DFT results

Crystal & Space group & Theory & Result \\
\hline
BaZn2V2O8 & R-3 & DFT (r2SCAN) & electrons per atom (filled shells, Ba 5p) 5.9; band centre from the valence band top (filled shells, Ba 5p) -10.61 eV; electrons per atom (filled shells, Zn 3d) 9.9; band centre from the valence band top (filled shells, Zn 3d) -4.28 eV; electrons per atom (filled shells, V 3d) 3.0; band centre from the valence band top (filled shells, V 3d) -3.22 eV \\
CsCmPo2 & R-3m & r²SCAN+rVV10 & mean Bader charge (Cs) 0.74 e; mean Bader charge (Cm) 1.59 e; mean Bader charge (Po) -1.16 e \\
Rb2Y2HfSe6 & C2/m & r²SCAN+rVV10 shifted to the HSE06 gap & refractive index at long wavelengths 2.33; electronic permittivity 5.43; refractive index at 589 nm 2.52; birefringence at long wavelengths 0.178; birefringence at 589 nm 0.268; onset of direct absorption at 1 per μm 3.23 eV \\
Na2MnV2S6 & C2/m & DFT (r2SCAN) & magnetisation 0.39 T; spin polarisation at Fermi level 100 % \\
CsPbNbS4 & P21/m & hybrid DFT (HSE06) & calculated band gap 3.0 eV \\
Ta6FeGa2 & P-62m & DFT (r2SCAN) & log moment slope with log volume 13.8; hydrostatic bulk modulus 203 GPa \\
HfTa5Nb4 & P4/mmm & DFT (r2SCAN) & states at the Fermi level 1.32 per eV per atom \\
Rb3Bi3USe8 & R-3m & r²SCAN+rVV10 & nearest neighbours (U–Se) 2.86 Å; nearest neighbours (Bi–Se) 2.95 Å; nearest neighbours (Rb–Se) 3.41 Å \\
La4Bi2SbP & P2/m & r²SCAN+rVV10 & bulk modulus 59 GPa \\
Zr11VO24 & Pmm2 & r²SCAN+U & shear modulus 56.5 GPa; Young's modulus 154 GPa; Poisson ratio 0.37; density 5.92 g/cm³; hydrostatic bulk modulus 185 GPa; universal anisotropy index 6.0 \\
NaCuMnSe2 & P3m1 & r²SCAN shifted to the HSE06 gap & calculated onset above band gap 0.04 eV; onset of direct absorption at 10 per μm 2.93 eV; direct absorption at 589 nm 2.9 per μm; efficiency of an ideal solar cell 0.5 μm thick by direct absorption 25.3 % \\
SrAu5 & R32 & DFT (r2SCAN) & mean Bader basin volume (Sr) 17.6 Å³; mean Bader basin volume (Au) 23.0 Å³ \\